Computed values

Q: What does r²SCAN give for Cu₃Ni (100) (space group I4/mmm, #139) (8.9 Å film)?
A: The mean NN distance is 2.462 Å, the height difference between the highest and lowest nuclei in the film is 7.104 Å and the shortest nearest-neighbor distance is 2.434 Å.

Q: What does GGA-PBEsol give for a (001) surface slab of Mo₂WNb₃ (about 14 Å thick ({110} on the underlying cubic axes), with Co for the outermost Mo)?
A: The mean NN distance is 2.663 Å, the thickness t measured between outermost atomic centres is 11.09 Å and the minimum distance d_min from a substitution site to any atom in the rest of the slab is 2.519 Å.

Task: estimate the r²SCAN result for WTaSi₄ (110) (space group P4/mmm, #123) (4.6 Å film).
Answer: mean NN distance 2.535 Å, height difference between the highest and lowest nuclei in the film 2.564 Å and shortest nearest-neighbor distance 2.525 Å

Q: What does r²SCAN give for AlHf₂Si₂ (100) (space group Immm, #71) (5.7 Å film)?
A: The mean NN distance is 2.589 Å, the height difference between the highest and lowest nuclei in the film is 4.208 Å and the shortest nearest-neighbor distance is 2.388 Å.

Q: What does GGA-PBEsol give for Pd₂PtFe₉ (0001) (space group P-3m1, #164) (12.7 Å film)?
A: The mean NN distance is 2.567 Å, the height difference between the highest and lowest nuclei in the film is 10.70 Å and the shortest nearest-neighbor distance is 2.533 Å.

Q: What does HSE give for VCs₂F₄ (100) (space group I4/mmm, #139) (6.3 Å film) (remark: not the ground state)?
A: The mean NN distance is 2.355 Å, the height difference between the highest and lowest nuclei in the film is 4.265 Å and the shortest nearest-neighbor distance is 2.058 Å.

Q: What does GGA-PBEsol give for the (110) surface of Ga (space group Cmcm) (10.5 Å film)?
A: The mean NN distance is 2.698 Å, the height difference between the highest and lowest nuclei in the film is 7.516 Å and the shortest nearest-neighbor distance is 2.698 Å.

Q: What does r2SCAN+D3(BJ) give for a sheet of HfNbSnS6 (space group P312) (2 layers)?
A: The mean NN distance is 2.475 Å, the thickness t measured between outermost atomic centres is 8.657 Å and the average spacing between adjacent layers is 5.803 Å.

Task: estimate the r²SCAN result for Sc₂MgN (10-10) (space group P6₃/mmc, #194) (11.1 Å film).
Answer: mean NN distance 2.401 Å, height difference between the highest and lowest nuclei in the film 9.880 Å and shortest nearest-neighbor distance 2.111 Å

Q: What does r²SCAN give for the (11-20) surface of PdNiCuIn2 (space group P3m1) (4.3 Å film)?
A: The mean NN distance is 2.534 Å, the height difference between the highest and lowest nuclei in the film is 2.859 Å and the shortest nearest-neighbor distance is 2.486 Å.

Task: estimate the r²SCAN result for VTiTa₃C₅ (110) (space group I4mm, #107) (6.6 Å film).
Answer: mean NN distance 2.111 Å, height difference between the highest and lowest nuclei in the film 4.552 Å and shortest nearest-neighbor distance 1.952 Å

Q: What does GGA-PBEsol give for RhTiBaP₂ (100) (space group I-4m2, #119) (3.9 Å film)?
A: The mean NN distance is 2.486 Å, the height difference between the highest and lowest nuclei in the film is 4.710 Å and the shortest nearest-neighbor distance is 2.311 Å.

Q: What does GGA-PBEsol give for a (100) surface slab of NiPt₂W (about 10 Å thick ({110} on the underlying tetragonal axes), with Co for the outermost Ni)?
A: The mean NN distance is 2.596 Å, the thickness t measured between outermost atomic centres is 7.594 Å and the minimum distance d_min from a substitution site to any atom in the rest of the slab is 2.469 Å.

Task: estimate the GGA-PBEsol result for a (110) film of La2AlSi (about 10 Å thick (on the ordered crystal's own axes), with Ce for the outermost La).
Answer: mean NN distance 2.758 Å, thickness t measured between outermost atomic centres 9.173 Å and minimum distance d_min from a substitution site to any atom in the rest of the slab 2.874 Å

Task: estimate the r²SCAN result for Pt₅Rh₄ (100) (space group I4/mmm, #139) (8.2 Å film).
Answer: mean NN distance 2.621 Å, height difference between the highest and lowest nuclei in the film 6.648 Å and shortest nearest-neighbor distance 2.560 Å

Task: estimate the r²SCAN result for Ru₄Y₅Ca (110) (space group P4/mmm, #123) (9.6 Å film).
Answer: mean NN distance 2.883 Å, height difference between the highest and lowest nuclei in the film 8.347 Å and shortest nearest-neighbor distance 2.726 Å